r2SCAN ΔSCF on r2SCAN+rVV10 geometries run on gaseous 1-methoxy-2-methyl-2-propanol (Hmmp), O atom (bonded to H and C), free molecule finished: binding energy E_b of the oxygen 1s level with respect to the vacuum level on a scale anchored to one measured peak = 538.05 eV, oxygen 1s core-electron binding energy shift (ΔCEBE) from O bonded to 2 H in gaseous H2O = -1.85 eV, initial-state contribution to the O 1s core-level shift relative to O bonded to 2 H in gas-phase H2O = -0.46 eV, final-state contribution to the O 1s core-level shift relative to O bonded to 2 H in gas-phase H2O = -1.39 eV
ωB97M-V without VV10//ωB97X-D3(BJ) run on gaseous RuF, name: ruthenium monofluoride (remark: not checked against measurements) finished: mean electronic polarisability at zero frequency = 4.97 Å³
GGA-PBEsol run on 3C-SiC, F interstitial, net charge +1 e (remark: from a small supercell, whose images affect the defect strongly; rough, as an atom is too loosely held to be harmonic) finished: F–C stretching force constant for the nearest C atom = 9.1 eV/Å², F–Si stretching force constant for the nearest Si atom = 15.8 eV/Å², radial F–C force constant k_r (2nd closest neighbouring C atom) = 6.7 eV/Å², F–Si stretching force constant for the 2nd to 3rd nearest Si atoms = 3.5 eV/Å²
r2SCAN-D4//ωB97X-D3(BJ) run on e + C2H5Cl → H + CH3CHCl+ + 2e (dissociative ionization, gas phase), parent molecule: chloroethane finished: thermodynamic threshold energy at 0 K = 11.77 eV
GGA-PBEsol run on perovskite SrTiO3 with 1 Zr for Ti in 4 formula units, (001) film at +2% biaxial strain, space group P1, pseudocubic axes a ≤ b (remark: not checked against measurements; for one orientation of the dopants; the cell is polar, so this may be a frozen ferroelectric's response; omits the quantum motion that keeps real SrTiO3 non-polar; includes local shifts around the defects) finished: ionic polarisation (point-charge model, formal valences) = 24.5 μC/cm2
DLPNO-CCSD(T)/CBS//B3LYP-D4 plus ωB97M-V/SMD solvation with no outer waters run on the aqueous equilibrium [In(H2O)6]³⁺ + C2H3O3⁻ ⇌ [In(C2H3O3)(H2O)4]²⁺ + 2 H2O, ligand, in any protonation state: glycolate (remark: the same calculation in ωB97M-V/SMD missed its lab check; the method's mean absolute error on like measurements is 9.5 log units) finished: decadic logarithm of the complexation constant at 25 °C = 11.9
r2SCAN-D4//PBE0-D3(BJ) run on the gas-phase reaction Y(MeCp)3 + NH3 → Y(MeCp)2(NH2) + MeCpH (remark: not checked against measurements; the saddle lies below the separated products; the barrier from the reactants' complex may be much higher) finished: enthalpy of activation, ΔH‡, at T = 298 K for a single step, with separated reactants as the zero of enthalpy = 37.2 kJ mol⁻¹
PBEsol on HSE06 geometries run on sinoite (Si2N2O), complex formed by an Al-for-Si substitution and a H interstitial, charge +1, spin 1/2, about C1 symmetry, nucleus: N with 3 Si at 1.72 to 1.76 Å, 2.76 Å from the atom with the most spin finished: ¹⁴N isotropic hyperfine coupling constant = 3.34 MHz, ¹⁴N dipolar HFCC A_dip (A∥ = A_iso + 2A_dip) = 2.59 MHz, ¹⁴N nuclear quadrupole coupling constant = -1.79 MHz, net spin within the atom's Voronoi cell = 0.051 electrons